Calculated properties

We ran ωB97X-D3(BJ) on the product complex of the gas-phase protolysis Sc(N(CH3)2)3 + HCl → Sc(N(CH3)2)2Cl + HN(CH3)2 (singlet) and found that its r(Sc–N) of the scissile bond is 2.28 Å, its Mayer bond order of the Sc–N bond broken in the reaction is 0.37, its r(H–Cl) of the scissile bond is 3.41 Å, its Mayer bond order of the H–Cl bond broken in the reaction is 0.00, its scandium–chlorine distance for the bond that the reaction forms is 2.38 Å and its Mayer bond order (MBO) of the Sc–Cl bond created during the reaction is 0.94.